First-principles data

[r2SCAN+U] Y5Mo2O12 in Pmn2_1, #31: square root of the per-axis mean-square displacement (MSD) of Y at 0 K = 0.035 Å, square root of the per-axis mean-square displacement (MSD) of Mo at 0 K = 0.032 Å, square root of the per-axis mean-square displacement (MSD) of O at 0 K = 0.055 Å
[r2SCAN+U] La2NiTiO6 in P21/c: square root of the per-axis mean-square displacement (MSD) of La at 0 K = 0.034 Å, square root of the per-axis mean-square displacement (MSD) of Ni at 0 K = 0.038 Å, square root of the per-axis mean-square displacement (MSD) of Ti at 0 K = 0.037 Å, square root of the per-axis mean-square displacement (MSD) of O at 0 K = 0.057 Å